Simulation summary

Within r2SCAN, the Lu4SnN3(10-12) surface in P6_3/mmc is found to have a surface energy of 1.60 J/m2.